First-principles data

At the DFT-r2SCAN level, PdB [Pnma] shows a magnetic moment of 0.0 μB/atom. According to DFT-r2SCAN, CuF2·2H2O [Pna2_1] has a density of 3.10 g/cm³, an energy above competing phases of 22 meV/atom and a cohesive energy of 3.60 eV/atom. As measured, CuF2(H2O)2 (C2/m) has a density of 2.93 g/cm³ (298 K, direct density measurement). According to DFT-HSE06, BeCN2 [Cc] has a calculated least direct gap of 3.20 eV. At the DFT-r2SCAN level, WFeSi2 [P4/nmm] shows a formation energy of -0.2 eV/atom.